Simulation summary

1. Y2ScPtGa3Ge2 [Amm2]: r2SCAN mean interband ε2 from 800 to 2500 nm 23
2. As3 Ca2 Cu4 Sn1 [P-4m2]: r2SCAN bulk modulus 83 GPa